Simulation summary

* C12H10Cl2N6O8 in P-1: r2SCAN+rVV10 n(C 2p) per atom summed over filled states 2.6, normalized first moment of the occupied C 2p projected density of states about the VBM -5.58 eV, n(H 1s) per atom summed over filled states 0.6, normalized first moment of the occupied H 1s projected density of states about the VBM -6.62 eV, n(O 2p) per atom summed over filled states 4.7, normalized first moment of the occupied O 2p projected density of states about the VBM -3.46 eV
* Sc6NiAg2 in Amm2: r2SCAN n(Sc 3d) per atom summed over filled states 1.8, occupied Sc 3d band center relative to the Fermi level -1.26 eV, n(Ni 3d) per atom summed over filled states 8.8, occupied Ni 3d band center relative to the Fermi level -2.41 eV, n(Ag 4d) per atom summed over filled states 9.7, occupied Ag 4d band center relative to the Fermi level -5.26 eV
* Y3BBi in Cmmm: r2SCAN+rVV10 n(Bi 6p) per atom summed over filled states 3.8, occupied Bi 6p band center relative to the Fermi level -2.91 eV
* TiVCAs in P63mc: r2SCAN n(As 4s) per atom summed over filled states 1.6, occupied As 4s band center relative to the Fermi level -11.58 eV, n(As 4p) per atom summed over filled states 3.7, occupied As 4p band center relative to the Fermi level -3.78 eV
* C19H18N2O in P-1: r2SCAN+rVV10 n(N 2p) per atom summed over filled states 3.5, normalized first moment of the occupied N 2p projected density of states about the VBM -3.73 eV
* MnCoSi2 in P21: r2SCAN n(Mn 3d) per atom summed over filled states 6.1, occupied Mn 3d band center relative to the Fermi level -2.27 eV, n(Co 3d) per atom summed over filled states 8.0, occupied Co 3d band center relative to the Fermi level -2.35 eV, n(Si 3p) per atom summed over filled states 2.8, occupied Si 3p band center relative to the Fermi level -5.09 eV
* TaNb14In in P4/mmm: r2SCAN n(In 5p) per atom summed over filled states 2.4, occupied In 5p band center relative to the Fermi level -2.71 eV
* AlTi2VO6 in P1: r2SCAN+U n(Al 3p) per atom summed over filled states 0.6, normalized first moment of the occupied Al 3p projected density of states about the VBM -6.84 eV, n(Ti 3d) per atom summed over filled states 2.0, normalized first moment of the occupied Ti 3d projected density of states about the VBM -4.54 eV, n(V 3d) per atom summed over filled states 3.4, normalized first moment of the occupied V 3d projected density of states about the VBM -1.66 eV
* Re2NS2Cl11 in C2/c: r2SCAN+rVV10 n(Re 5d) per atom summed over filled states 5.0, normalized first moment of the occupied Re 5d projected density of states about the VBM -3.26 eV, n(N 2p) per atom summed over filled states 3.2, normalized first moment of the occupied N 2p projected density of states about the VBM -5.35 eV, n(S 3p) per atom summed over filled states 3.0, normalized first moment of the occupied S 3p projected density of states about the VBM -5.20 eV
* ZnGeP in C2/m: r2SCAN n(Zn 3d) per atom summed over filled states 10, normalized first moment of the occupied Zn 3d projected density of states about the VBM -7.49 eV, n(Ge 4s) per atom summed over filled states 1.4, normalized first moment of the occupied Ge 4s projected density of states about the VBM -8.81 eV, n(Ge 4p) per atom summed over filled states 2.9, normalized first moment of the occupied Ge 4p projected density of states about the VBM -3.58 eV
* Ni5GaB2 in Immm: r2SCAN n(B 2p) per atom summed over filled states 2.7, occupied B 2p band center relative to the Fermi level -4.78 eV
* Bi3SbTe2 in C2/c: r2SCAN+rVV10 n(Bi 6s) per atom summed over filled states 1.9, occupied Bi 6s band center relative to the Fermi level -11.20 eV, n(Bi 6p) per atom summed over filled states 2.9, occupied Bi 6p band center relative to the Fermi level -3.28 eV, n(Sb 5s) per atom summed over filled states 1.7, occupied Sb 5s band center relative to the Fermi level -9.35 eV
* Mn2Cr(PO4)3 in C2/c: r2SCAN+U n(O 2p) per atom summed over filled states 5.1, normalized first moment of the occupied O 2p projected density of states about the VBM -3.94 eV
* C11H16N3O8P in P-1: r2SCAN+rVV10 n(O 2p) per atom summed over filled states 4.5, normalized first moment of the occupied O 2p projected density of states about the VBM -3.39 eV, n(N 2p) per atom summed over filled states 1.9, normalized first moment of the occupied N 2p projected density of states about the VBM -7.80 eV
* RbKPdS2 in Imm2: r2SCAN+rVV10 n(Rb 4p) per atom summed over filled states 6.0, normalized first moment of the occupied Rb 4p projected density of states about the VBM -10.88 eV, n(K 3p) per atom summed over filled states 6.0, normalized first moment of the occupied K 3p projected density of states about the VBM -13.98 eV, n(Pd 4d) per atom summed over filled states 8.9, normalized first moment of the occupied Pd 4d projected density of states about the VBM -2.40 eV
* Rb2PtI5 in Cmmm: r2SCAN+rVV10 n(Rb 4p) per atom summed over filled states 6.0, occupied Rb 4p band center relative to the Fermi level -11.44 eV, n(Pt 5d) per atom summed over filled states 8.7, occupied Pt 5d band center relative to the Fermi level -3.73 eV, n(I 5p) per atom summed over filled states 5.4, occupied I 5p band center relative to the Fermi level -2.68 eV
* HgNb2O6 in C2/m: r2SCAN n(Hg 5d) per atom summed over filled states 9.8, normalized first moment of the occupied Hg 5d projected density of states about the VBM -4.95 eV, n(Nb 4d) per atom summed over filled states 2.5, normalized first moment of the occupied Nb 4d projected density of states about the VBM -4.05 eV, n(O 2p) per atom summed over filled states 4.9, normalized first moment of the occupied O 2p projected density of states about the VBM -2.94 eV
* Y12Co5Te in Immm: r2SCAN n(Te 5p) per atom summed over filled states 4.6, occupied Te 5p band center relative to the Fermi level -4.37 eV
* MgSn5Br12 in C2/m: r2SCAN+rVV10 n(Sn 5s) per atom summed over filled states 2.0, normalized first moment of the occupied Sn 5s projected density of states about the VBM -4.97 eV, n(Sn 5p) per atom summed over filled states 1.4, n(Br 4p) per atom summed over filled states 5.4, normalized first moment of the occupied Br 4p projected density of states about the VBM -2.44 eV
* Ce3RuSn6 in Cmcm: r2SCAN n(Ce 5d) per atom summed over filled states 2.2, occupied Ce 5d band center relative to the Fermi level -2.21 eV, n(Ce 4f) per atom summed over filled states 1.1, occupied Ce 4f band center relative to the Fermi level -0.42 eV, n(Ru 4d) per atom summed over filled states 7.5, occupied Ru 4d band center relative to the Fermi level -2.19 eV
* Sr2CaAuN in P4/mmm: r2SCAN+rVV10 n(Au 5d) per atom summed over filled states 9.9, occupied Au 5d band center relative to the Fermi level -4.37 eV, n(N 2p) per atom summed over filled states 4.9, occupied N 2p band center relative to the Fermi level -1.79 eV
* Mg3MnO4 in I4/mmm: r2SCAN+U n(Mn 3d) per atom summed over filled states 5.2, normalized first moment of the occupied Mn 3d projected density of states about the VBM -2.60 eV, n(O 2p) per atom summed over filled states 5.5, normalized first moment of the occupied O 2p projected density of states about the VBM -4.05 eV
* Er2Zn(SO4)2(TeO3)2 in P-1: r2SCAN n(Er 5d) per atom summed over filled states 1.1, normalized first moment of the occupied Er 5d projected density of states about the VBM -3.64 eV, n(Zn 3d) per atom summed over filled states 9.9, normalized first moment of the occupied Zn 3d projected density of states about the VBM -3.97 eV, n(Te 5s) per atom summed over filled states 1.3, normalized first moment of the occupied Te 5s projected density of states about the VBM -7.78 eV
* Zr4CoRu3 in P4/mmm: r2SCAN n(Zr 4d) per atom summed over filled states 3.0, occupied Zr 4d band center relative to the Fermi level -2.70 eV, n(Co 3d) per atom summed over filled states 7.7, occupied Co 3d band center relative to the Fermi level -2.38 eV, n(Ru 4d) per atom summed over filled states 7.4, occupied Ru 4d band center relative to the Fermi level -2.70 eV
* K2Mn3(AsO4)3 in C2/c: r2SCAN+U n(As 4p) per atom summed over filled states 1.2, occupied As 4p band center relative to the Fermi level -6.08 eV, n(O 2p) per atom summed over filled states 5.1, occupied O 2p band center relative to the Fermi level -3.83 eV
* K5VO4F2 in Amm2: r2SCAN n(F 2p) per atom summed over filled states 5.8, normalized first moment of the occupied F 2p projected density of states about the VBM -1.98 eV
* Sr5Mg4Ga in P4/mmm: r2SCAN n(Ga 4s) per atom summed over filled states 1.7, occupied Ga 4s band center relative to the Fermi level -5.61 eV, n(Ga 4p) per atom summed over filled states 2.9, occupied Ga 4p band center relative to the Fermi level -1.03 eV
* Ce3InC in Pm-3m: r2SCAN n(In 5p) per atom summed over filled states 2.2, occupied In 5p band center relative to the Fermi level -1.08 eV, n(C 2p) per atom summed over filled states 3.0, occupied C 2p band center relative to the Fermi level -2.07 eV
* MnPd3 in Fm-3m: r2SCAN n(Mn 3d) per atom summed over filled states 5.4, occupied Mn 3d band center relative to the Fermi level -3.08 eV, n(Pd 4d) per atom summed over filled states 9.4, occupied Pd 4d band center relative to the Fermi level -2.53 eV
* ZrRhGe in P-62m: r2SCAN n(Ge 4p) per atom summed over filled states 3.0, occupied Ge 4p band center relative to the Fermi level -3.63 eV
* MoNi3Pd3 in P6_3/m: r2SCAN n(Mo 4d) per atom summed over filled states 5.2, occupied Mo 4d band center relative to the Fermi level -3.32 eV, n(Ni 3d) per atom summed over filled states 8.8, occupied Ni 3d band center relative to the Fermi level -1.84 eV, n(Pd 4d) per atom summed over filled states 9.3, occupied Pd 4d band center relative to the Fermi level -3.41 eV
* TbAu2In in Fm-3m: r2SCAN n(In 5p) per atom summed over filled states 2.4, occupied In 5p band center relative to the Fermi level -3.08 eV